Simulation summary

Al2TiBr8 (space group Pnnm) by r2SCAN+U+rVV10 → elastic constant C44 6.5 GPa, elastic constant C55 5.5 GPa, elastic constant C66 9.0 GPa